DFT results

Compound  Symmetry  Functional  Result
La₂SeSF₂  P4mm, no. 99  DFT-r2SCAN  hole mass (in the ab plane) 1.3 m_e; hole mass (along c) 1.3 m_e
Cs3Y2ScSe6  C2/m  r2SCAN+rVV10  hole mass (along a) 0.54 m_e; hole mass (along b) 0.54 m_e; hole mass (normal to the ab plane) 4.3 m_e
AsI₃  P-31m, no. 162  r2SCAN+rVV10  hole mass (in the ab plane) 1.2 m_e; hole mass (along c) 1.9 m_e
RbMnBr₃  P6₃cm, no. 185  r2SCAN+U+rVV10  hole mass (in the ab plane) 5.7 m_e; hole mass (along c) 18 m_e
Cs₂Tl₃F₅  C2/m, no. 12  DFT-r2SCAN  hole mass (along b) 1.6 m_e; hole mass (at 15° from the normal to the bc plane) 1.7 m_e; hole mass (at 15° from c) 12 m_e
LiOH·H₂O  C2/m, no. 12  r2SCAN+rVV10  hole mass (at 19° from the normal to the bc plane) 2.9 m_e; hole mass (along b) 3.4 m_e; hole mass (at 19° from c) 21 m_e
SrInBr₂Cl  P2₁/m, no. 11  r2SCAN+rVV10  hole mass (along b) 4.5 m_e; hole mass (at 4° from a) 5.2 m_e; hole mass (at 4° from the normal to the ab plane) 16 m_e
KH4F5  I41/a  DFT-r2SCAN  hole mass (in the ab plane) 32 m_e; hole mass (along c) 31 m_e
FrAuPuSe₃  Cmcm, no. 63  r2SCAN+rVV10  hole mass (along c) 0.77 m_e; hole mass (along a) 3.6 m_e
(C4H4N2)(C4H4O4)  P-1  r2SCAN+rVV10  hole mass (at 17° from the normal to the bc plane) 3.5 m_e; hole mass (at 19° from the normal to the ac plane) 15 m_e; hole mass (at 15° from c) 46 m_e
BaBiO(AsO₄)  C2/m, no. 12  DFT-r2SCAN  hole mass (at 16° from [10−1]) 1.7 m_e; hole mass (along b) 2.0 m_e; hole mass (at 21° from [101]) 4.6 m_e
Tl₃PmDy₂Se₆  C2/m, no. 12  r2SCAN+rVV10  hole mass (normal to the ab plane) 0.17 m_e; hole mass (along a) 0.42 m_e; hole mass (along b) 0.42 m_e
TlTa(PO₄)₂  C2/m, no. 12  DFT-r2SCAN  hole mass (at 10° from [10−1]) 2.9 m_e; hole mass (along b) 6.0 m_e; hole mass (at 12° from [101]) 8.1 m_e
InGaSe₃  C2/m, no. 12  r2SCAN+rVV10  hole mass (at 7° from [10−1]) 0.36 m_e; hole mass (at 21° from [101]) 2.2 m_e; hole mass (along b) 4.8 m_e
TlTeS₃  C2/m, no. 12  r2SCAN+rVV10  hole mass (along [101]) 0.22 m_e; hole mass (at 14° from [10−1]) 0.64 m_e; hole mass (along b) 1.3 m_e
BaCaZr₂O₆  Imm2, no. 44  DFT-r2SCAN  hole mass (along a) 2.0 m_e; hole mass (along c) 2.2 m_e; hole mass (along b) 4.3 m_e
rhombohedral LaFeO₃  -  r2SCAN+U  hole mass (in the ab plane) 1.2 m_e; hole mass (along c) 0.98 m_e
K2RuCl2F4  C2/m  DFT-r2SCAN  hole mass (at 4° from the normal to the ab plane) 28 m_e; hole mass (along b) 35 m_e
Ba₅In₄Te₄Se₇  Imm2, no. 44  r2SCAN+rVV10  hole mass (along c) 0.43 m_e; hole mass (along a) 2.0 m_e; hole mass (along b) 17 m_e
Sr₂SnSe₄  P2₁/c, no. 14  r2SCAN+rVV10  hole mass (at 10° from the normal to the ab plane) 1.3 m_e; hole mass (along b) 1.8 m_e; hole mass (at 10° from a) 3.5 m_e
Al₂Si₂O₅(OH)₄  Cc, no. 9  r2SCAN+rVV10  hole mass (along a) 8.4 m_e; hole mass (along b) 20 m_e
Tl₂MnPuCl₈  P2/m, no. 10  r2SCAN+U+rVV10  hole mass (along b) 1.5 m_e; hole mass (at 13° from a) 1.9 m_e; hole mass (at 13° from the normal to the ab plane) 9.9 m_e
CrCoGe  Pnma, no. 62  DFT-r2SCAN  hole mass (along c) 1.3 m_e; hole mass (along a) 1.6 m_e; hole mass (along b) 2.0 m_e
C18H17BrO2S  P-1  r2SCAN+rVV10  hole mass (at 12° from [101]) 9.7 m_e; hole mass (at 18° from [11−1]) 22 m_e; hole mass (at 7° from [1−10]) 27 m_e
AgIn₂AsTe₂  I-4m2, no. 119  r2SCAN+rVV10  hole mass (in the ab plane) 0.38 m_e; hole mass (along c) 0.60 m_e
Ra₂YCu₂CoO₇  Pmmm, no. 47  r2SCAN+U  hole mass (along b) 0.39 m_e; hole mass (along a) 0.39 m_e
C₅H₄N₂O₄Zn  P2₁/c, no. 14  r2SCAN+rVV10  hole mass (along b) 3.0 m_e; hole mass (normal to the ab plane) 5.5 m_e; hole mass (along a) 38 m_e
CdMn3Br8  R-3m  r2SCAN+U+rVV10  hole mass (in the ab plane) 1.9 m_e
RbAu₂As  Cmcm, no. 63  r2SCAN+rVV10  hole mass (along a) 0.45 m_e; hole mass (along c) 0.56 m_e; hole mass (along b) 3.4 m_e
K₂Pd(CN)₄  P2₁/c, no. 14  DFT-r2SCAN  hole mass (along a) 2.0 m_e
C₈H₇Br₃N₂O₃  P-1, no. 2  r2SCAN+rVV10  hole mass (at 19° from b) 3.4 m_e; hole mass (at 19° from the normal to the bc plane) 5.0 m_e; hole mass (along c) 26 m_e
C₁₆H₁₄Cl₂N₄OZn  P-1, no. 2  r2SCAN+rVV10  hole mass (along a) 8.5 m_e